{"formula": "rhombohedral Bi2S2Se", "sg": "R3m", "xc": "PET-OMAD-S+D3(BJ) (machine-learned potential)", "atomic volume [Å³/atom]": 24.9}